DFT (PBEsol) run on Au2CuY3 (P-3m1, #164) finished: v_L (polycrystal) = 3.852 km s⁻¹, transverse acoustic velocity v_T in polycrystalline form = 1.951 km s⁻¹, θ_D from the mean sound velocity = 233.4 K
DFT (PBE) run on MoNb (Pm-3m, #221), superlattice, 1/1 stacking finished: v_L (polycrystal) = 5.878 km s⁻¹, transverse acoustic velocity v_T in polycrystalline form = 2.913 km s⁻¹, θ_D from the mean sound velocity = 379.9 K; vs measured: Nb0.5Mo0.5 (alloy, bcc, Im-3m): Debye temperature 380 K (calorimetric)